## tetragonal ScTiRh in P4/nmm
r2SCAN results
density of electronic states at εF: 0.54 per eV per atom

## tetragonal Hf4SnSi in P4/mcc
r2SCAN results
hafnium 5d density of states at the Fermi energy per eV per hafnium atom: 0.47
tin 5s density of states at the Fermi energy per eV per tin atom: 0.013
tin 5p density of states at the Fermi energy per eV per tin atom: 0.089
silicon 3p density of states at the Fermi energy per eV per silicon atom: 0.085

## monoclinic PdBiAs2 in C2/m
r2SCAN results
palladium 4d density of states at the Fermi energy per eV per palladium atom: 0.21
bismuth 6s density of states at the Fermi energy per eV per bismuth atom: 0.029
bismuth 6p density of states at the Fermi energy per eV per bismuth atom: 0.59
arsenic 4s density of states at the Fermi energy per eV per arsenic atom: 0.026
arsenic 4p density of states at the Fermi energy per eV per arsenic atom: 0.16

## monoclinic Sr2FeNpO6 in P21/c
r²SCAN+U results
elastic tensor component C44: 57.6 GPa
elastic tensor component C55: 49.6 GPa
elastic tensor component C66: 44.8 GPa
elastic tensor component C15: 12.3 GPa
elastic tensor component C25: 0.7 GPa
elastic tensor component C35: 5.5 GPa

## trigonal Cs3LuSb2O6 in P-3m1
r2SCAN results
mean atomic volume: 21.9 Å3/atom

## monoclinic In2GaAlTe4 in C2
r²SCAN+rVV10 results
convex hull distance ΔE_hull: 118 meV atom⁻¹
cohesive energy per atom: 3.08 eV atom⁻¹
theoretical density: 5.35 g cm⁻³
energy of formation including the spin-orbit interaction: -0.313 eV atom⁻¹

## tetragonal YCu4Zn8 in I4/mmm
r2SCAN results
unscreened free-carrier plasma energy ħω_p: 5.07 eV
minimum unscreened plasma energy over polarizations: 4.92 eV
ħω of the lowest plasmon: 12.98 eV
plasmonic quality factor −ε1/ε2 at 633 nm: 0.86
solar absorptance αs (opaque): 28 %
luminous transmittance T_lum for a 10 nm thin film: 30 %

## Ni2Pt6Ge in C2/m
r2SCAN results
net magnetization: 0.29 μ_B/atom